HSE predicts that Al2GaSb3 (space group R3) has a calculated E_g of 1.1 eV. GGA-PBEsol predicts that Pd2Ga2Al (space group P-3m1) has a c-axis resistivity–mean free path product of 16.24 10⁻¹⁶ Ω m². r²SCAN gives In5GaP2Bi4 (space group C2) (on the lattice of In5GaAs2Bi4) a frequency of the lowest Γ-point optical mode (negative values denote imaginary frequencies) of 29.53 1/cm. HSE06+D3(BJ) gives Bi3AlSe6 (space group R3m) a m_e* of 0.21 m_e. HSE gives Ag2PdF3Br (space group Amm2) (remark: doubtful) a hole effective mass m_h* harmonically averaged over directions of 1.281 m_e. PET-OMat-S (machine-learned potential) gives MgZrRhCu (space group F-43m) a shear modulus (VRH average) of 35.77 GPa, a Young's modulus (Voigt–Reuss–Hill average) of 97.48 GPa, an elastic stiffness coefficient c11 of 148.0 GPa, an elastic stiffness coefficient c12 of 103.5 GPa, an elastic stiffness coefficient c44 of 49.22 GPa and a polycrystalline Poisson's ratio ν (Hill average) of 0.363. HSE predicts that BaSrHgP2 (space group Cmc21) (remark: without LO-TO splitting) has an ω_max(Γ) of 255 1/cm. TPSS gives W3Mo2Ru (space group P4/mmm) a calculated E_g of 0.0 eV. LAK gives In2BP3 (space group I-4m2) a hole effective mass m_h* harmonically averaged over directions of 0.230 m_e. PET-MAD-S 1.6 (machine-learned potential) predicts that ScMoN3 (space group Ama2) has an atomic volume of 13 Å³/atom. HSE03 predicts that ZnPd2Cu (space group Fm-3m) (-1.6% (110) biaxial strain) has a calculated E_g of 0.0 eV. MACE-MPA-0+D3(BJ) (machine-learned potential) predicts that LiSr2AgO4 (space group P4/mmm) (uniaxial strain ∥ [001]: +3%, transverse dimensions constant) has a ΔE vs. the undeformed cell of 6.170 meV per atom and a σ_uniaxial (tensile > 0) of 4.652 GPa. r²SCAN gives Bi2OSe2 (space group Cmc21) a ΔE_f of -0.7 eV per atom. mBEEF gives CaMgS2 (space group P4/mmm) a ΔE_f of -1.9 eV per atom. r2SCAN+D3(BJ) gives AsPO2F6 (space group P-1) a calculated E_g of 5.8 eV. r²SCAN gives Zr2PdAs3 (space group P-4m2) an atomic volume of 19 Å³/atom.